First-principles data

Task: estimate the r2SCAN result for Ba2Zn5Si (Cmcm).
Answer: permittivity at 633 nm (ε1) -10 and permittivity at 633 nm (ε2) 20

Q: What does r2SCAN shifted to the HSE06 gap give for K2Tl2SnO6 (C2/m, #12)?
A: The refractive index at long wavelengths is 1.96, the electronic permittivity is 3.83, the refractive index at 589 nm is 2.03, the birefringence at long wavelengths is 0.148, the birefringence at 589 nm is 0.170 and the onset of direct absorption at 1 per μm is 3.16 eV.

Task: estimate the r2SCAN result for double perovskite Sr2EuSbO6.
Answer: magnetic moment 0.60 μB/atom

Q: What does r2SCAN give for Mg2IrSb (P63/mmc, #194)?
A: The states at the Fermi level is 0.22 per eV per atom.

Task: estimate the r2SCAN result for TiTa2Al (P4/mmm, #123).
Answer: absorption of a small sphere in water (400 to 700 nm) 12 μm²/μm³ and absorption of a small sphere in water (700 to 1350 nm) 4.0 μm²/μm³

Q: What does r2SCAN give for La3Au8Sn3 (Immm, #71)?
A: The reflectance (450 nm) is 55 %, the reflectance (550 nm) is 61 %, the reflectance (633 nm) is 67 % and the reflectance (650 nm) is 68 %.

Q: What does HSE06 give for Cu2AuF8 (C2/m, #12)?
A: The sizes of the largest moments within atomic spheres (Cu) is 0.52 μB.

Q: What does r2SCAN+U give for KMgNpCl6 (P-31c, #163)?
A: The other spins edge below the valence band top is 2.18 eV and the other spins edge above the conduction band bottom is 0.85 eV.

Task: estimate the r2SCAN result for ScUSe3 (Cmcm, #63).
Answer: volume 24.3 Å³/atom

Q: What does r2SCAN give for K4P2Se6·4H2O (Cmce, #64)?
A: The gap slope with pressure is 79.9 meV/GPa, the computed gap slope with log volume is -1.57 eV, the computed least direct gap slope with log volume is -1.51 eV and the hydrostatic bulk modulus is 19.7 GPa.

Task: estimate the r2SCAN+U result for Na2InNpCl6 (R3, #146).
Answer: mean Bader basin volume (Na) 9.5 Å³, mean Bader basin volume (In) 32.4 Å³, mean Bader basin volume (Np) 21.8 Å³ and mean Bader basin volume (Cl) 35.9 Å³

Q: What does r2SCAN give for CeNiPN (P4/nmm, #129)?
A: The volume is 14.0 Å³/atom.